compound, space group, case, theory, remark, result, experimental value
MoNbO8Ti2, C2/m, "biaxially strained by -3% in the (010) plane, cell otherwise fixed", DFT-PBEsol, -, mean distance to the nearest neighbour 1.925 Å; shortest distance from O to its first shell of neighbours 1.916 Å; longest distance from O to its first shell of neighbours 2.002 Å, -
chalcopyrite silver gallium ditelluride, -, -, DFT-PBEsol, -, mean distance to the nearest neighbour 2.667 Å; lattice constant a 6.289 Å; lattice constant c 12.14 Å; mean distance from the Te site to its 4 nearest neighbours 2.693 Å, "a = 6.301, c = 11.96 Å (chalcopyrite, 298 K)"
AgAlCu, P3m1, [1-100]–[11-20] shear strain: +6.75%, DFT-PBEsol, -, mean distance to the nearest neighbour 2.576 Å; shortest distance from Cu to its first shell of neighbours 2.513 Å; longest distance from Cu to its first shell of neighbours 2.890 Å, -
Li8O6Zr, R-3, [11-20]–[1-100] shear strain: +5.4%, DFT-PBEsol, -, mean distance to the nearest neighbour 1.924 Å; shortest distance from Li to its first shell of neighbours 1.851 Å; longest distance from Li to its first shell of neighbours 2.656 Å, -
Sn2Sb2Se5, Cm, "-3% uniaxial strain along [100], other dimensions held", DFT-r2SCAN, -, mean distance to the nearest neighbour 2.753 Å; shortest distance from Se to its first shell of neighbours 2.664 Å; longest distance from Se to its first shell of neighbours 3.181 Å, -
hexagonal close-packed lanthanum metal, -, [11-20] axis strained uniaxially by +2.4%, DFT-PBEsol, "doubtful: the k-mesh, or the interpolation on it, may be too coarse", mean distance to the nearest neighbour 3.629 Å; shortest distance from La to its first shell of neighbours 3.629 Å; longest distance from La to its first shell of neighbours 3.746 Å, -
ordered Hf0.5Zr0.5Se2, Pc, "biaxially strained by +2% in the (010) plane, cell otherwise fixed", DFT-PBE, -, mean distance to the nearest neighbour 2.670 Å; shortest distance from Zr to its first shell of neighbours 2.615 Å; longest distance from Zr to its first shell of neighbours 2.905 Å, -
copper monochloride (CuCl), -, two-dimensional structure, DFT-PBE, -, mean distance to the nearest neighbour 2.405 Å; height between the outermost atoms 2.973 Å; lattice constant a 3.782 Å; mean distance from the Cl site to its 4 nearest neighbours 2.405 Å, -
TlGaPAs, P3m1, "+2% uniaxial strain along [0001], other dimensions held", DFT-PBEsol, -, mean distance to the nearest neighbour 2.512 Å; shortest distance from P to its first shell of neighbours 2.470 Å; longest distance from P to its first shell of neighbours 2.623 Å, -
ordered Hf0.75Ti0.25O2, P-4m2, cell parameters taken from Hf3ZrO8, DFT-PBE, -, mean distance to the nearest neighbour 2.036 Å; mean distance from the Ti site to its 4 nearest neighbours 2.003 Å, -
Ge5Si9, R3m, "+1% biaxial strain in the (10-10) plane, other dimensions held", DFT-PBEsol, -, mean distance to the nearest neighbour 2.387 Å; shortest distance from Ge to its first shell of neighbours 2.399 Å; longest distance from Ge to its first shell of neighbours 2.471 Å, -
ordered In1.5Ga0.5O3, R3, [0001]–[11-20] shear strain: +3.38%, DFT-PBE, -, mean distance to the nearest neighbour 2.071 Å; shortest distance from O to its first shell of neighbours 1.981 Å; longest distance from O to its first shell of neighbours 2.359 Å, -